{"compound": "CoNi2", "space_group": "C2/m", "method": "DFT (r2SCAN)", "site-projected magnetic moment of Co [Bohr magnetons]": 2.02}
{"compound": "CNa3NiO7Si", "space_group": "No. 11", "method": "r2SCAN+U", "site-projected magnetic moment of Ni [Bohr magnetons]": 1.05}
{"compound": "F8LaLi2Np", "space_group": "No. 82", "method": "r2SCAN+U", "site-projected magnetic moment of Np [Bohr magnetons]": 3.50}
{"compound": "Br6NaRbU", "space_group": "No. 163", "method": "r2SCAN+U", "site-projected magnetic moment of U [Bohr magnetons]": 1.97}
{"compound": "CrSe3Ti", "space_group": "No. 11", "method": "DFT (r2SCAN)", "site-projected magnetic moment of Cr [Bohr magnetons]": 3.06, "site-projected magnetic moment of Ti [Bohr magnetons]": 0.69}
{"compound": "CrCuF6Li", "space_group": "No. 15", "method": "r2SCAN+U", "site-projected magnetic moment of Cu [Bohr magnetons]": -0.78, "site-projected magnetic moment of Cr [Bohr magnetons]": 2.35}
{"compound": "CrNp3Rb3Se8", "space_group": "No. 166", "method": "r2SCAN+rVV10", "site-projected magnetic moment of Cr [Bohr magnetons]": 3.14, "site-projected magnetic moment of Np [Bohr magnetons]": 3.50}
{"compound": "Li2MnScSe4", "space_group": "No. 10", "method": "DFT (r2SCAN)", "site-projected magnetic moment of Mn [Bohr magnetons]": 3.99}
{"compound": "Pa2CmO6", "space_group": "P-3m1", "method": "DFT (r2SCAN)", "site-projected magnetic moment of Pa [Bohr magnetons]": 0.38}
{"compound": "As2CrO8Pa", "space_group": "No. 8", "method": "r2SCAN+U", "site-projected magnetic moment of Cr [Bohr magnetons]": 3.28, "site-projected magnetic moment of Pa [Bohr magnetons]": -0.78}
{"compound": "Ca2O11P3V", "space_group": "No. 14", "method": "r2SCAN+U", "site-projected magnetic moment of V [Bohr magnetons]": 1.55}
{"compound": "F6Mg2V", "space_group": "No. 136", "method": "r2SCAN+U", "site-projected magnetic moment of V [Bohr magnetons]": 2.28}
{"compound": "Co3Ga", "space_group": "No. 194", "method": "DFT (r2SCAN)", "site-projected magnetic moment of Co [Bohr magnetons]": 1.77, "site-projected magnetic moment of Ga [Bohr magnetons]": -0.08}
{"compound": "RbPu2Cl5", "space_group": "I4/mcm", "method": "r2SCAN+rVV10", "site-projected magnetic moment of Pu [Bohr magnetons]": 5.37}
{"compound": "Y12Ni6Sn", "space_group": "Im-3", "method": "DFT (r2SCAN)", "site-projected magnetic moment of Ni [Bohr magnetons]": 0.08}
{"compound": "KPaPuS4", "space_group": "Imma", "method": "r2SCAN+rVV10", "site-projected magnetic moment of Pa [Bohr magnetons]": 0.93, "site-projected magnetic moment of Pu [Bohr magnetons]": 4.76}